formula; case; theory; d(Si-Si) of the new bond, product [Å]; d_Cl-Si (new bond, final state) [Å]
otherwise hydrogen-terminated Si(110) surface; reaction SiH2Cl2(g) → SiH2Cl* + Cl* (dissociative adsorption) at two top atoms that face each other across a trough (bare Si and bare Si), 1.25 nm² surface cell; r²SCAN+rVV10; 2.37; 2.10